Nb2O3 (space group R-3), at 600 K; r²SCAN; median free path (heat carriers): 44 nm; median speed (heat carriers): 3.6 km/s; median lifetime (heat carriers): 11 ps
cubic Fe3Ge (space group Pm-3m), 300 K; r²SCAN; median free path (heat carriers): 10 nm; median speed (heat carriers): 2.6 km/s; median lifetime (heat carriers): 4.2 ps
orthorhombic perovskite ScYO3, 600 K; r²SCAN; median free path (heat carriers): 8.5 nm; median speed (heat carriers): 3.4 km/s; median lifetime (heat carriers): 2.1 ps
trigonal PtZnF6 (space group P-31c), 600 K; r²SCAN; median free path (heat carriers): 10 nm; median speed (heat carriers): 2.0 km/s; median lifetime (heat carriers): 4.8 ps
rhombohedral Al4CdAs4S (space group R3m), 600 K; r²SCAN; median free path (heat carriers): 38 nm; median speed (heat carriers): 2.5 km/s; median lifetime (heat carriers): 14 ps
Nd2O2S (space group P-3m1), at 300 K; r²SCAN; median free path (heat carriers): 74 nm; median speed (heat carriers): 2.7 km/s; median lifetime (heat carriers): 25 ps
orthorhombic VCu3Te2S2 (space group Cmm2), 300 K; r²SCAN; median free path (heat carriers): 110 nm; median speed (heat carriers): 1.9 km/s; median lifetime (heat carriers): 57 ps
BaAu2O4 (space group I41/a), at 600 K; r²SCAN; median free path (heat carriers): 37 nm; median speed (heat carriers): 2.1 km/s; median lifetime (heat carriers): 15 ps
scheelite-type YVO4 (space group I41/a), at 600 K; r²SCAN; median free path (heat carriers): 9.6 nm; median speed (heat carriers): 3.4 km/s; median lifetime (heat carriers): 2.5 ps
Sr2GaTaO6 (space group C2/m), at 300 K; r²SCAN; median free path (heat carriers): 3.8 nm; median speed (heat carriers): 2.9 km/s; median lifetime (heat carriers): 1.8 ps
defect chalcopyrite Ga2ZnSe4 (space group I-4), 600 K; r²SCAN; median free path (heat carriers): 52 nm; median speed (heat carriers): 2.2 km/s; median lifetime (heat carriers): 22 ps
BaNdInO4 (space group P21/c), at 300 K; r²SCAN; median free path (heat carriers): 34 nm; median speed (heat carriers): 2.5 km/s; median lifetime (heat carriers): 11 ps
Cu2CdSiSe4 (space group Pmn21), at 300 K; r²SCAN; median free path (heat carriers): 140 nm; median speed (heat carriers): 1.9 km/s; median lifetime (heat carriers): 59 ps
Be2GeSiP4 (space group I-4), at 600 K; r²SCAN; median free path (heat carriers): 240 nm; median speed (heat carriers): 4.1 km/s; median lifetime (heat carriers): 50 ps
monoclinic GaBa2GeN (space group P2_1/m), 300 K; r2SCAN+rVV10; median free path (heat carriers): 34 nm; median speed (heat carriers): 2.0 km/s; median lifetime (heat carriers): 16 ps
monoclinic Ni2SrF8 (space group C2), 300 K; r2SCAN+U; median free path (heat carriers): 9.9 nm; median speed (heat carriers): 2.4 km/s; median lifetime (heat carriers): 3.6 ps